Simulation summary

Compound & Symmetry & Case & Functional & Remark & log10 of the oxygen solubility (atoms per host atom) at 100 °C & log10 of the oxygen solubility (atoms per host atom) at 400 °C & log10 of the oxygen solubility (atoms per host atom) at 800 °C \\
\hline
cubic TaC & Fm-3m & O interstitial (O_i), P_H2O = P_H2 = 1 bar, solid solution only, compounds not considered & DFT-r2SCAN & not checked against measurements & -60.1 & -34.2 & -22.0 \\
cubic Ag & Fm-3m & O interstitial (O_i), O2 partial pressure of 1 bar, provided no compound precipitates & r2SCAN+rVV10 on rescaled r2SCAN geometries & the same calculation in r2SCAN missed its lab check on heats of solution & -4.6 & -4.5 & -4.3 \\
Nb & Im-3m & O trapped at a vacancy, vacancies in equilibrium, under 1 bar each of H2O and H2, if no compound forms & PBEsol on rescaled r2SCAN geometries & not checked against measurements & -7.9 & -4.9 & -3.4 \\
TiSi2 & Cmcm & interstitial O, under 1 bar each of H2O and H2, if no compound forms & r2SCAN+rVV10 on rescaled r2SCAN geometries & not checked against measurements & -23.4 & -14.0 & -9.5 \\
Rh & Fm-3m & interstitial O, under 1 bar each of H2O and H2, if no compound forms & RPBE on rescaled r2SCAN geometries & the same calculation in r2SCAN missed its lab check on heats of solution & -51.2 & -29.3 & -19.0 \\
trigonal Ni2Al3 & P-3m1 & O interstitial (O_i), P_H2O = P_H2 = 1 bar, solid solution only, compounds not considered & r2SCAN+rVV10 on rescaled r2SCAN geometries & not checked against measurements; beyond the dilute limit, so only a formal value & 3.9 & 1.5 & 0.5 \\
cubic Ni3Al & Pm-3m & O interstitial (O_i), P_H2O = P_H2 = 1 bar, solid solution only, compounds not considered & r2SCAN+rVV10 on rescaled r2SCAN geometries & not checked against measurements; run without spin, though r2SCAN would give the crystal moments & -26.6 & -15.7 & -10.5 \\
Pt & Fm-3m & O trapped at a vacancy, vacancies in equilibrium, under 1 bar of O2, if no compound forms & RPBE on rescaled r2SCAN geometries & not checked against measurements; run without spin, though r2SCAN would give the crystal moments & -22.4 & -14.1 & -10.2 \\
NiAl & Pm-3m & interstitial O, under 1 bar each of H2O and H2, if no compound forms & RPBE on rescaled r2SCAN geometries & not checked against measurements & -27.5 & -15.5 & -9.8 \\
cubic Mo3Si & Pm-3n & O interstitial (O_i), P_H2O = P_H2 = 1 bar, solid solution only, compounds not considered & r2SCAN+rVV10 on rescaled r2SCAN geometries & not checked against measurements & -40.1 & -23.0 & -14.9 \\
tetragonal NbAl3 & I4/mmm & O interstitial (O_i), P_H2O = P_H2 = 1 bar, solid solution only, compounds not considered & DFT-r2SCAN & not checked against measurements & -11.8 & -7.4 & -5.2 \\
cubic CoSi & P213 & O interstitial (O_i), O2 partial pressure of 1 bar, provided no compound precipitates & DFT-r2SCAN & not checked against measurements & -21.9 & -14.3 & -10.7 \\
cubic Al3Sc & Pm-3m & O interstitial (O_i), O2 partial pressure of 1 bar, provided no compound precipitates & r2SCAN+rVV10 on rescaled r2SCAN geometries & not checked against measurements; beyond the dilute limit, so only a formal value & 37.7 & 18.9 & 10.3 \\
cubic Au & Fm-3m & O interstitial (O_i), P_H2O = P_H2 = 1 bar, solid solution only, compounds not considered & r2SCAN+rVV10 on rescaled r2SCAN geometries & the same calculation in r2SCAN missed its lab check on heats of solution & -48.3 & -27.5 & -17.7 \\
orthorhombic RhSi & Pnma & O interstitial (O_i), P_H2O = P_H2 = 1 bar, solid solution only, compounds not considered & r2SCAN+rVV10 on rescaled r2SCAN geometries & not checked against measurements & -36.1 & -21.1 & -13.9 \\
cubic Mo & Im-3m & O interstitial (O_i), O2 partial pressure of 1 bar, provided no compound precipitates & RPBE on rescaled r2SCAN geometries & the same calculation in r2SCAN missed its lab check on heats of solution & -7.5 & -5.5 & -4.5 \\
tetragonal TiAlN2 & I41/amd & O interstitial (O_i), host N forced off its site and replaced there by O, exposed to 1 bar O2 gas, compound formation suppressed & PBEsol on rescaled r2SCAN geometries & not checked against measurements & -12.3 & -9.0 & -7.3 \\
hexagonal Zr & P63/mmc & O interstitial (O_i), O2 partial pressure of 1 bar, provided no compound precipitates & RPBE on rescaled r2SCAN geometries & the same calculation in r2SCAN missed its lab check on heats of solution; beyond the dilute limit, so only a formal value & 63.6 & 33.2 & 19.2 \\
hexagonal TaN & P-6m2 & O interstitial (O_i), O2 partial pressure of 1 bar, provided no compound precipitates & PBEsol on rescaled r2SCAN geometries & not checked against measurements & -10.6 & -8.3 & -7.2 \\
cubic TiN & Fm-3m & O interstitial (O_i), O2 partial pressure of 1 bar, provided no compound precipitates & PBEsol on rescaled r2SCAN geometries & not checked against measurements & -35.7 & -22.1 & -15.7 \\
hexagonal Co & P63/mmc & O interstitial (O_i), FM, p_H2O = p_H2 = 1 bar, compound phases excluded & RPBE & this method missed its lab check on heats of solution & -35.4 & -20.5 & -13.5 \\
Al & Fm-3m & interstitial O, under 1 bar of O2, if no compound forms & r2SCAN+rVV10 on rescaled r2SCAN geometries & the same calculation in r2SCAN missed its lab check on heats of solution; beyond the dilute limit, so only a formal value & 44.5 & 22.7 & 12.6 \\
tetragonal TiAl & P4/mmm & O interstitial (O_i), O2 partial pressure of 1 bar, provided no compound precipitates & PBEsol on rescaled r2SCAN geometries & not checked against measurements; run without spin, though r2SCAN would give the crystal moments; beyond the dilute limit, so only a formal value & 45.4 & 23.0 & 12.8 \\
orthorhombic TiSi & Pnma & O interstitial (O_i), O2 partial pressure of 1 bar, provided no compound precipitates & PBEsol on rescaled r2SCAN geometries & not checked against measurements; beyond the dilute limit, so only a formal value & 13.5 & 5.4 & 1.8 \\
hexagonal Ru & P63/mmc & O interstitial (O_i), O2 partial pressure of 1 bar, provided no compound precipitates & PBEsol on rescaled r2SCAN geometries & the same calculation in r2SCAN missed its lab check on heats of solution & -22.3 & -14.5 & -10.8 \\
hexagonal WC & P-6m2 & O interstitial (O_i), O2 partial pressure of 1 bar, provided no compound precipitates & DFT-r2SCAN & not checked against measurements & -33.5 & -21.0 & -15.2 \\
W & Im-3m & interstitial O, under 1 bar each of H2O and H2, if no compound forms & PBEsol on rescaled r2SCAN geometries & the same calculation in r2SCAN missed its lab check on heats of solution & -44.1 & -25.2 & -16.3 \\
Ti5Si3 & P63/mcm & interstitial O, under 1 bar each of H2O and H2, if no compound forms & RPBE on rescaled r2SCAN geometries & not checked against measurements; beyond the dilute limit, so only a formal value & 33.0 & 17.1 & 9.8 \\
trigonal Ta2N & P-31m & O interstitial (O_i), P_H2O = P_H2 = 1 bar, solid solution only, compounds not considered & r2SCAN+rVV10 on rescaled r2SCAN geometries & not checked against measurements & -7.7 & -5.4 & -4.2 \\
Ru2Al3 & I4/mmm & interstitial O, under 1 bar of O2, if no compound forms & PBEsol on rescaled r2SCAN geometries & not checked against measurements; beyond the dilute limit, so only a formal value & 11.8 & 4.5 & 1.2 \\
hexagonal Ti & P63/mmc & O trapped at a vacancy, vacancies in thermal equilibrium, H2O and H2 partial pressures of 1 bar each, neglecting compound formation & r2SCAN+rVV10 on rescaled r2SCAN geometries & not checked against measurements; a site further from the vacancy may bind it more; beyond the dilute limit, so only a formal value & 18.0 & 9.4 & 5.5 \\
hexagonal Pd2Si & P-62m & O interstitial (O_i), P_H2O = P_H2 = 1 bar, solid solution only, compounds not considered & PBEsol on rescaled r2SCAN geometries & not checked against measurements & -33.4 & -19.2 & -12.4 \\